DFT results

A (001) slab of Pd2PtZr (#63) (4.6 Å slab) was studied in r²SCAN, where its mean distance to the nearest neighbour equals 2.659 Å, its distance between the film's outermost nuclei equals 2.376 Å and its shortest distance between two atoms equals 2.611 Å.
A 2D sheet of MoPtSe6V was studied in GGA-PBEsol, where its work function equals 5.39 eV.
Within rev-vdW-DF2, the Sn_Te defect in 1T-HfTe2 (#164) (1-in-18 replacement) is found to have a density of states within about 0.4 eV of the Fermi level of 0.375 states/eV per atom.
Within r²SCAN, a (101) slab of Al5MgSc4 (#123) (12.5 Å slab) is found to have a theoretical band gap of 0.00 eV.
A neutral Se vacancy (next to 1 Cd and 3 Zn) in MgCdZn6Se8 (P-4m2) (32-atom cell) was studied in r²SCAN, where its mean outward shift of the defect site's first shell of neighbours equals -0.161 Å and its largest shift of a host atom equals 1.016 Å.
Within GGA-PBEsol, Ga2SeSi (#122) (remark: without LO-TO splitting) is found to have a highest zone-center phonon frequency of 402 cm⁻¹.
Within WC, a (010) slab of ordered K0.5Na0.5TlO (#8) (5.3 Å slab) (remark: doubtful: it includes the strain energy of another functional's geometry) is found to have a surface energy of 0.44 J/m².
Within GGA-PBEsol, the Ga_Sn defect in Se4SnZr (#82) (1-in-5 replacement) is found to have a theoretical widest gap near the Fermi level of 0.872 eV and a theoretical gap between filled and empty levels of 0.000 eV.
Within GGA-PBEsol, the neutral V_Sn defect (9-fold site) in Sn4Ti5 (#193) (36-site supercell) is found to have a density of states within about 0.4 eV of the Fermi level of 0.927 states/eV per atom.
Within PBEsol+SOC, a (10-10) slab of Ni2W (#191) (3.5 Å slab) is found to have a surface energy of 3.10 J/m².
Within GGA-PBEsol, a (100) slab of Nb3Ta8 (#12) (7.7 Å slab) is found to have a density of states within about 0.2 eV of the Fermi level of 1.198 states/eV per atom.
The Au_Ag defect (5-fold site) in Ag3Al4InLa2 (#115) (1-in-12 replacement) was studied in GGA-PBEsol, where its density of states within about 0.4 eV of the Fermi level equals 0.467 states/eV per atom.
Within TM, As2Nb5Si (#140) (remark: doubtful: it includes the strain energy of another functional's geometry) is found to have a formation energy of -0.77 eV per atom.
Within r²SCAN+rVV10, F6KMnRb2 (#87) is found to have a largest spin moment on one atom of 3.427 μB.
Within HSEsol, a (101) slab of In2Ir (#140) (12.8 Å slab) is found to have a theoretical band gap of 0.00 eV.
A neutral Ge-on-In antisite (site 6 of 6) in ZnIn6GeN8 (Pm) (32-atom cell) was studied in GGA-PBEsol, where its theoretical gap between filled and empty levels equals 0.000 eV.